Simulation summary

Within PBEsol on HSE06 geometries, Ru on Ti's site in tetragonal SrTiO3 [I4/mcm] (charge +1, spin 3/2, about C1 symmetry, nucleus: Ru with 6 O at 1.90 to 1.96 Å, part of the defect and with the most spin) (remark: transition-metal guests' couplings missed their lab check; some of the distortion may be the host's own; the orbital term is left out, and may be large) is found to have a ¹⁰¹Ru Fermi-contact hyperfine parameter of 43.5 MHz and an axial component b of the ¹⁰¹Ru hyperfine tensor (A∥ = A_iso + 2b) of 0.10 MHz. Within HISS + transition-state theory with r2SCAN prefactors, low-density amorphous InGaZnO4 (mass density 5.53 g/cm³) containing an H_i defect (number of atoms: 168, sample index: 2) (remark: a learned potential made the glass; the activation energy is too high, to judge by measurements) is found to have an Arrhenius Ea of defect diffusivity D, charge +1, 100–400 °C of 1.22 eV and a log₁₀(D₀ / cm² s⁻¹) for charge state +1, 100–400 °C of -1.5. the GeH(GeH3)2-GeH3 germanium cluster model with its Ge-Ge bond oxidized by H2O2 and HCl in aqueous solution (concerted oxidation pathway, 3 extra explicit waters, 1 mol L⁻¹ pre-associated etchant) was studied in LC-ωPBE-D3(BJ)/SMD//B3LYP-D4 (remark: this method missed its lab check; ωB97M-V's barriers for Ge and SiGe are far above those from measured etch rates), where its Δ‡G at 25 °C (greatest increase from the reactants or any preceding local minimum) equals 179.0 kJ mol⁻¹ and its log10 of the Eyring rate constant per bond (s⁻¹) at 25 °C and 1 M preassociated etchant equals -18.6. an extra carbon atom in an interstitial position near the SiO2/SiC(1-100) boundary (4H polytype) (1.0 Å into amorphous SiO2 from interface 1, bonded to 1 C + 1 O at charge +2 and to 1 O at charge -2) was studied in DFT-HSE06 (remark: one site in one model; its rebonding leaves an atom further out short of a bond), where its net spin magnetic moment in charge state -2 equals 0.00 μB, its shortest bond distance from the C atom, to a neighbouring O, charge state -2 equals 1.137 Å and its net atomic charge on the C atom from IAO population analysis, charge state -2 equals 0.12 e.